Q: What does HSE06 hybrid DFT give for a Si vacancy next to O-site F in sinoite (Si<sub>2</sub>N<sub>2</sub>O) (most favourable atomic arrangement for each defect charge) (remark: not checked against measurements)?
A: The charge-state -1 relaxation volume, Fermi level pinned to the valence band edge is 4.9 Å3 and the trace of the relaxation volume tensor for q = -1, E<sub>F</sub> at the CBM is -4.4 Å3.

Task: estimate the HSE06 hybrid DFT result for Si-site Zn in zinc blende SiGe [F-43m] (alloy with ordered site occupancies, energetically preferred defect structure taken separately for each charge) (remark: not checked against measurements).
Answer: charge-state -1 relaxation volume, Fermi level pinned to the valence band edge 3.8 Å3, trace of the relaxation volume tensor for q = -1, E<sub>F</sub> at the CBM 6.6 Å3, sensitivity of the defect formation energy to biaxial tensile strain in the (001) plane, charge state -1, electron chemical potential at the VBM -26 meV/%, strain derivative of the defect formation energy for uniaxial stress along [110] (tensile strain positive), charge state -1, E<sub>F</sub> at the VBM, minimum over defect orientations -38 meV/% and maximum strain derivative of the defect formation energy over orientations, uniaxial tension along [110], charge state -1, Fermi level at the VBM 13 meV/%

Q: What does r2SCAN meta-GGA give for a Ga vacancy next to Ga-site Si in zinc blende GaAs [F-43m] (minimum-energy geometry along the jump path) (remark: this method missed its lab check)?
A: The charge-state -2 relaxation volume, Fermi level pinned to the valence band edge is -18.2 Å3 and the trace of the relaxation volume tensor for q = -2, E<sub>F</sub> at the CBM is -53.7 Å3.

Q: What does r2SCAN meta-GGA give for vacancy-trapped boron in Rh [Fm-3m] (boron with 5 Rh in its first coordination shell) (remark: rough, from a coarse k-mesh)?
A: The relaxation volume is -0.3 Å3.

Q: What does HSE06 hybrid DFT give for La-site Mn in hexagonal La<sub>2</sub>O<sub>3</sub> (most favourable atomic arrangement for each defect charge) (remark: not checked against measurements)?
A: The relaxation volume ΔV<sub>rel</sub> of the 0 charge state is -3.9 Å3.

Task: estimate the r2SCAN meta-GGA result for an O vacancy next to O-site N in wurtzite ZnO (most favourable atomic arrangement for each defect charge) (remark: not checked against measurements).
Answer: charge-state +2 relaxation volume, Fermi level pinned to the valence band edge 14.2 Å3, trace of the relaxation volume tensor for q = +2, E<sub>F</sub> at the CBM 17.5 Å3, sensitivity of the defect formation energy to biaxial tensile strain in the (001) plane, charge state +2, electron chemical potential at the VBM -150 meV/%, strain derivative of the defect formation energy for uniaxial stress along [100] (tensile strain positive), charge state +2, E<sub>F</sub> at the VBM, minimum over defect orientations -54 meV/% and maximum strain derivative of the defect formation energy over orientations, uniaxial tension along [100], charge state +2, Fermi level at the VBM -11 meV/%

Q: What does r2SCAN meta-GGA give for O at an interstitial site in Al<sub>3</sub>Ti [I4/mmm] (tetragonal D0_22-ordered, space group I4/mmm (No. 139))?
A: The ΔV<sub>rel</sub>, 256-site supercell is 7.5 Å3, the nearest defect atom–Al distance is 1.84 Å and the QTAIM charge of the O defect atom is -1.82 e.

Task: estimate the r2SCAN meta-GGA result for F at an interstitial site in NiAl [Pm-3m] (most stable position, F coordination: 2 Al + 2 Ni) (remark: rough, from a coarse k-mesh).
Answer: relaxation volume 13.8 Å3

Q: What does DD-r²SCAN give for Al-site Li next to Al-site B in w-AlN (most favourable atomic arrangement for each defect charge) (remark: not checked against measurements)?
A: The charge-state -1 relaxation volume, Fermi level pinned to the valence band edge is -5.7 Å3, the trace of the relaxation volume tensor for q = -1, E<sub>F</sub> at the CBM is -12.8 Å3, the sensitivity of the defect formation energy to biaxial tensile strain in the (001) plane, charge state -1, electron chemical potential at the VBM is -6 meV/%, the strain derivative of the defect formation energy for uniaxial stress along [100] (tensile strain positive), charge state -1, E<sub>F</sub> at the VBM, minimum over defect orientations is -25 meV/% and the maximum strain derivative of the defect formation energy over orientations, uniaxial tension along [100], charge state -1, Fermi level at the VBM is 15 meV/%.

Q: What does r2SCAN meta-GGA give for O-site C in alpha-quartz SiO<sub>2</sub> [P3<sub>2</sub>21] (most favourable atomic arrangement for each defect charge) (remark: not checked against measurements)?
A: The charge-state -1 relaxation volume, Fermi level pinned to the valence band edge is 9.7 Å3 and the trace of the relaxation volume tensor for q = -1, E<sub>F</sub> at the CBM is -5.2 Å3.

Task: estimate the HSE06 hybrid DFT result for O-site P in monoclinic HfO<sub>2</sub> (most favourable atomic arrangement for each defect charge) (remark: not checked against measurements).
Answer: charge-state -1 relaxation volume, Fermi level pinned to the valence band edge 5.1 Å3, trace of the relaxation volume tensor for q = -1, E<sub>F</sub> at the CBM 5.0 Å3, sensitivity of the defect formation energy to biaxial tensile strain in the (001) plane, charge state -1, electron chemical potential at the VBM -367 meV/% and first derivative of the defect formation energy with respect to tensile strain, [100] uniaxial stress, q = -1, Fermi level pinned at the top of the valence band -48 meV/%

Q: What does HSE06 hybrid DFT give for Si-site Ni in 3C-SiC (most favourable atomic arrangement for each defect charge) (remark: not checked against measurements)?
A: The relaxation volume ΔV<sub>rel</sub> of the 0 charge state is 1.8 Å3, the strain derivative of the formation energy in charge state 0 under tensile biaxial strain in the (001) plane is -35 meV/%, the rate of change of the formation energy with uniaxial-stress tensile strain along [110], q = 0, lowest value over orientations is -42 meV/% and the dE_f/dε for uniaxial stress ∥ [110] (ε > 0 in tension, q = 0, max. over orientations) is 5 meV/%.

Q: What does r2SCAN meta-GGA give for Al-site Ni in RhAl [Pm-3m] (remark: it's magnetic in only some functionals)?
A: The ΔV<sub>rel</sub>, 216-site supercell is -2.3 Å3, the nearest defect atom–Rh distance is 2.60 Å, the QTAIM charge of the Ni defect atom is 0.13 e and the Ni defect site moment along the supercell's total magnetic moment is 0.72 Bohr magnetons.

Task: estimate the r2SCAN meta-GGA result for a Mo vacancy in Al<sub>8</sub>Mo<sub>3</sub> [C2/m] (Mo on Wyckoff site 4i, monoclinic β = 101°).
Answer: ΔV<sub>rel</sub>, 220-site supercell -1.0 Å3 and distance from the vacancy to the nearest Al atom 2.36 Å

Q: What does HSE06 hybrid DFT give for the Sn–vacancy pair in Si-I (minimum-energy geometry along the jump path) (remark: the same calculation in r2SCAN missed its lab check)?
A: The charge-state -1 relaxation volume, Fermi level pinned to the valence band edge is -11.6 Å3 and the trace of the relaxation volume tensor for q = -1, E<sub>F</sub> at the CBM is -8.7 Å3.

Task: estimate the r2SCAN meta-GGA result for Al-site Cl in PdAl [P2<sub>1</sub>3].
Answer: ΔV<sub>rel</sub>, 216-site supercell 7.0 Å3, nearest defect atom–Pd distance 2.65 Å and QTAIM charge of the Cl defect atom -0.53 e

Q: What does r2SCAN meta-GGA give for Mg-site Mn in MgO [Fm-3m] (most favourable atomic arrangement for each defect charge) (remark: not checked against measurements)?
A: The charge-state +2 relaxation volume, Fermi level pinned to the valence band edge is 0.7 Å3 and the trace of the relaxation volume tensor for q = +2, E<sub>F</sub> at the CBM is 20.3 Å3.

Task: estimate the r2SCAN meta-GGA result for Nb vacancy (V<sub>Nb</sub>) diffusion in NbC [Fm-3m] (self-diffusion).
Answer: ground-state relaxation volume -3.1 Å3 and relaxation volume at the saddle point 4.7 Å3

Q: What does HSEsol give for Ga-site Si next to Zn-site Li in InGaZnO<sub>4</sub> [P2/m] (cation-ordered structure, lowest-energy configuration for each charge state) (remark: not checked against measurements)?
A: The relaxation volume ΔV<sub>rel</sub> of the 0 charge state is -4.9 Å3, the strain derivative of the formation energy in charge state 0 under tensile biaxial strain in the (001) plane is 113 meV/% and the formation energy change per unit tensile strain under [100] uniaxial stress, defect charge 0 is 14 meV/%.

Task: estimate the HSE06 hybrid DFT result for Pd on Ga's site in beta-Ga2O3 [C2/m] (in its lowest form at each charge) (remark: not checked against measurements).
Answer: charge-state +1 relaxation volume, Fermi level pinned to the valence band edge 1.2 Å3, trace of the relaxation volume tensor for q = +1, E<sub>F</sub> at the CBM 8.6 Å3, sensitivity of the defect formation energy to biaxial tensile strain in the (001) plane, charge state +1, electron chemical potential at the VBM -17 meV/% and first derivative of the defect formation energy with respect to tensile strain, [100] uniaxial stress, q = +1, Fermi level pinned at the top of the valence band 7 meV/%

Task: estimate the DFT (PBEsol) result for the Ru–vacancy pair in fcc Ir [Fm-3m] (minimum-energy geometry along the jump path) (remark: a rival form or path lies close; this method missed its lab check).
Answer: relaxation volume -6.1 Å3

Q: What does DFT (PBEsol) give for Cr at an interstitial site in β-Si<sub>3</sub>N<sub>4</sub> (minimum-energy geometry along the jump path) (remark: not checked against measurements)?
A: The charge-state +1 relaxation volume, Fermi level pinned to the valence band edge is 2.9 Å3 and the trace of the relaxation volume tensor for q = +1, E<sub>F</sub> at the CBM is 5.0 Å3.

Q: What does DFT (PBEsol) give for the Ti–vacancy pair in fcc Cu (minimum-energy geometry along the jump path) (remark: a rival form or path lies close; this method missed its lab check)?
A: The relaxation volume is 0.2 Å3.

Q: What does r2SCAN meta-GGA give for Mo on Si's site in MoSi2 [I4/mmm] (remark: it's magnetic in only some functionals)?
A: The ΔV<sub>rel</sub>, 225-site supercell is 7.2 Å3, the nearest defect atom–Mo distance is 2.56 Å, the distance of the Mo defect atom from the centre of its site is 0.07 Å, the QTAIM charge of the Mo defect atom is 0.44 e and the Mo defect site moment along the supercell's total magnetic moment is 0.77 Bohr magnetons.

Task: estimate the r2SCAN meta-GGA result for O on N's site in θ-TaN [P-6m2] (remark: a doubtful electronic state; not checked against measurements).
Answer: relaxation volume 0.3 Å3, dE_f/dε for biaxial strain in the (001) plane, tension positive 23 meV/% and strain derivative of the defect formation energy under uniaxial tension along [100] 8 meV/%

Q: What does DFT (PBEsol) give for Ti-site Fe in C54 TiSi<sub>2</sub> [Fddd] (remark: not checked against measurements)?
A: The relaxation volume is -8.4 Å3, the m<sub>loc</sub> (solute) is 0.0 Bohr magnetons, the total magnetization change on defect formation is 0.0 Bohr magnetons, the dE_f/dε for biaxial strain in the (001) plane, tension positive is 137 meV/% and the strain derivative of the defect formation energy under uniaxial tension along [100] is 66 meV/%.

Task: estimate the r2SCAN meta-GGA result for O at an interstitial site in Au [Fm-3m].
Answer: ΔV<sub>rel</sub>, 216-site supercell 15.6 Å3, nearest defect atom–Au distance 2.14 Å and QTAIM charge of the O defect atom -0.89 e

Task: estimate the DD-r²SCAN result for Hf-site Au in HfZrO<sub>4</sub> [Pc] (alloy with ordered site occupancies, energetically preferred defect structure taken separately for each charge) (remark: not checked against measurements).
Answer: charge-state +1 relaxation volume, Fermi level pinned to the valence band edge 2.6 Å3, trace of the relaxation volume tensor for q = +1, E<sub>F</sub> at the CBM 4.8 Å3, sensitivity of the defect formation energy to biaxial tensile strain in the (001) plane, charge state +1, electron chemical potential at the VBM -57 meV/% and first derivative of the defect formation energy with respect to tensile strain, [100] uniaxial stress, q = +1, Fermi level pinned at the top of the valence band -80 meV/%

Task: estimate the DD-r²SCAN result for Hf-site Mn in HfSiO<sub>4</sub> [I4<sub>1</sub>/amd] (most favourable atomic arrangement for each defect charge) (remark: not checked against measurements).
Answer: charge-state -2 relaxation volume, Fermi level pinned to the valence band edge 5.6 Å3 and trace of the relaxation volume tensor for q = -2, E<sub>F</sub> at the CBM -2.2 Å3

Task: estimate the HSE06 hybrid DFT result for interstitial Be in diamond-cubic Ge [Fd-3m] (in the lowest form on its migration path) (remark: the same calculation in r2SCAN missed its lab check).
Answer: charge-state +2 relaxation volume, Fermi level pinned to the valence band edge 11.9 Å3 and trace of the relaxation volume tensor for q = +2, E<sub>F</sub> at the CBM 28.2 Å3

Q: What does r2SCAN meta-GGA give for interstitial H in zinc-blende ZnS [F-43m] (in its lowest form at each charge) (remark: not checked against measurements)?
A: The charge-state +1 relaxation volume, Fermi level pinned to the valence band edge is 13.8 Å3, the trace of the relaxation volume tensor for q = +1, E<sub>F</sub> at the CBM is 23.2 Å3, the sensitivity of the defect formation energy to biaxial tensile strain in the (001) plane, charge state +1, electron chemical potential at the VBM is -55 meV/%, the strain derivative of the defect formation energy for uniaxial stress along [110] (tensile strain positive), charge state +1, E<sub>F</sub> at the VBM, minimum over defect orientations is -37 meV/% and the maximum strain derivative of the defect formation energy over orientations, uniaxial tension along [110], charge state +1, Fermi level at the VBM is -19 meV/%.

Q: What does r2SCAN meta-GGA give for S diffusing interstitially in W [Im-3m] (at the highest-energy saddle point for 3D diffusion, S coordinated by 6 W) (remark: rough, from a coarse k-mesh)?
A: The relaxation volume is 19.0 Å3.